Simulation summary

HfTiC (space group Pmmn) by DFT (r2SCAN) → maximum ρλ over the transport axes 33.4 ×10⁻¹⁶ Ω m²
FeTa6W (space group I4/mmm) by DFT (r2SCAN) → maximum ρλ over the transport axes 18.8 ×10⁻¹⁶ Ω m²
BaInZn (space group P63/mmc) by DFT (r2SCAN) → maximum ρλ over the transport axes 56.3 ×10⁻¹⁶ Ω m²
Mn2Ni5Sn (space group Pbam) by DFT (r2SCAN) → maximum ρλ over the transport axes 20.6 ×10⁻¹⁶ Ω m², charge-current spin polarization P_j 83 %